DFT results

[DFT-r2SCAN] Mo2PrSi2C (0 0 1) surface (P4/mmm): r2SCAN-calculated hydrogen adsorption energy ΔE_H = -0.49 eV, adsorption energy of OH calculated with the r²SCAN functional = -1.554 eV, r²SCAN adsorption energy difference ΔE_H − ΔE_OH = 1.07 eV
[DFT-r2SCAN] Mn4CaSi2 (P4_2/mnm): formation energy per atom = -0.34 eV atom⁻¹
[the study of a defect (r²SCAN, against HSE06's band edges)] SnSi2O6 (C2/c), point defect S_i: ΔEf of the defect at midgap under optimal growth conditions for its formation = 3.94 eV, ΔEf of the interstitial (EF at mid-gap, μ of the pure element) = 3.94 eV
[DFT-r2SCAN] Ga15ScTe8Se32 (1 0 0) surface (I-4): specific surface energy = 0.24 J m⁻²